First-principles data

1. ZrO2 (polar orthorhombic, No. 29) doped with Sc on 3.12% of cation sites and Cl on 1.56% of anion sites, zero external stress, random alloy modelled by one Zr31ScO63Cl SQS: r2SCAN+rVV10 average effective coordination number of Cl 3.0, average bond length l_av of Cl 2.444 Å